Simulation summary

DFT (PBE) run on Ti3W4Ta (Cmmm) finished: N(E) within ~0.2 eV of E_F = 1.181 states/eV per atom
PET-OMat-S+D3(BJ) (machine-learned potential) run on TiSi5N8 (I-4) finished: mean atomic volume = 10.1 A^3/atom
GW (G₀W₀@PBE) run on ZrGeO4 (Cmmm) finished: calculated smallest direct gap = 2.958 eV
DFT (PBE) run on LiCuIBr (R3m) finished: m_e* = 0.24 m₀
DFT (LDA) run on CrFeSiGe (P21), under biaxial strain of -0.5% in the (100) plane finished: total magnetic moment per atom = 0.38 Bohr magnetons per atom
DFT (PBEsol) run on PbRuSr2O6 (P4/mmm) finished: mean atomic volume = 13.8 A^3/atom
DFT (r2SCAN) run on Cu2O (Pn-3m), uniaxially strained by +2% along [110] finished: hole effective mass (harmonic mean over directions) = 0.422 m₀ [lab value: unstrained Cu2O (Pn-3m): hole mass = 0.58 m_e (cyclotron resonance)]
HSE06@PBE run on SnPbO2 (P4mm) finished: calculated E_g = 1.23 eV
DFT (PBEsol) run on ScAlN2 (P4/mmm), +1.6% biaxial strain in the (100) plane, other dimensions held finished: strain energy per atom = 8.824 meV/atom, avg. in-plane stress (+ = tension) = 8.617 GPa
DFT (PBEsol) run on BiSbO4 (P-4m2), pressure: 15 GPa finished: unit cell dimension a = 3.581 Å, lattice constant c = 5.471 Å, ρ = 9.345 g/cm³, avg. NN distance r_NN = 2.163 Å, ΔV/V = -8.276 %
PET-OMat-S (machine-learned potential) run on ZnCdS2 (Pm), under biaxial strain of +0.75% in the (001) plane finished: mean atomic volume = 23.3 A^3/atom
DFT (LDA) run on CaBa3F8 (Pm-3m) finished: calculated E_g = 5.69 eV